TaCsF3 [Pm-3m], on the lattice of CsVF3
functional: GAM
remark: doubtful: a missing or small moment may come from starting with too little spin, or none
near-Fermi-level density of states (DOS, window half-width ≈ 0.4 eV): 0.979 states/eV per atom

Ga5ZnHf2 [Cmmm]
functional: PBEsol
near-Fermi-level density of states (DOS, window half-width ≈ 0.4 eV): 0.428 states/eV per atom
polycrystalline shear modulus in the Voigt-Reuss-Hill approximation: 74.43 GPa
VRH-averaged elastic modulus E: 183.1 GPa
max. Γ phonon freq. (computed cell): 227.4 1/cm
ν_VRH: 0.230
polycrystalline P-wave velocity: 4.679 km s⁻¹

GaIn2Y6P3 [C2/m], +1% biaxial strain in the (010) plane, other dimensions held
functional: PBEsol
near-Fermi-level density of states (DOS, window half-width ≈ 0.4 eV): 0.504 states/eV per atom
energy relative to the unstrained structure: 2.394 meV/atom
average in-plane normal stress (+ tensile, − compressive): 1.480 GPa

AlRh2Ta [P4/mmm]
functional: PBEsol
near-Fermi-level density of states (DOS, window half-width ≈ 0.4 eV): 0.507 states/eV per atom

AlCuAgTe3 [P1]
functional: r2SCAN
near-Fermi-level density of states (DOS, window half-width ≈ 0.4 eV): 0.474 states/eV per atom
max. Γ phonon freq. (computed cell): 317.9 1/cm

Ti3NbSi8 [Cm]
functional: r2SCAN-L
near-Fermi-level density of states (DOS, window half-width ≈ 0.4 eV): 0.353 states/eV per atom

Mo2Ti2Se5Te3 [P3m1], +1% biaxial strain in the (0001) plane
functional: vdW-DF-cx
near-Fermi-level density of states (DOS, window half-width ≈ 0.4 eV): 0.386 states/eV per atom
energy relative to the unstrained structure: 1.719 meV/atom
average in-plane normal stress (+ tensile, − compressive): 1.437 GPa

ZrTa2N3 [P-62c]
functional: WC
near-Fermi-level density of states (DOS, window half-width ≈ 0.4 eV): 0.250 states/eV per atom